RbKMnO2 [C2/c, no. 15] | PBE+U | net magnetization 0.00 Bohr magnetons per atom
MnFeNi6 [P4/mmm, no. 123], (110) in-plane biaxial strain of +1.2% | PBEsol | net magnetization 1.24 Bohr magnetons per atom
YCr2Fe4Ge6 [Cmcm, no. 63] | PBE | net magnetization 0.69 Bohr magnetons per atom
double perovskite Ba2MnMoO6 | WC | net magnetization 0.48 Bohr magnetons per atom
Pb2TiFeO6 [P4/mmm, no. 123] | HSE06 | net magnetization 0.40 Bohr magnetons per atom
FePtPdNi [Pmmm, no. 47], under uniaxial strain of +1% in the [010] direction | WC | net magnetization 1.15 Bohr magnetons per atom
Na4CrNi3O8 [R-3m, no. 166] | r2SCAN | net magnetization 0.38 Bohr magnetons per atom
Mn3Ni2Si [Fd-3m, no. 227] | r2SCAN+rVV10 | net magnetization 1.93 Bohr magnetons per atom
TiHf2NbO8 [P2], +1.5% uniaxial strain along [010] | vdW-DF-cx | net magnetization 0.06 Bohr magnetons per atom
BaSrTiRuO6 [P4mm, no. 99] | vdW-DF2 (remark: doubtful) | net magnetization 0.04 Bohr magnetons per atom
Mn3Ru3AsP2 [P-6, no. 174] | PBEsol | net magnetization 1.26 Bohr magnetons per atom
Fe2Co4PbSi [R-3m, no. 166], (0001) in-plane biaxial strain of -0.5% | RPBE | net magnetization 1.22 Bohr magnetons per atom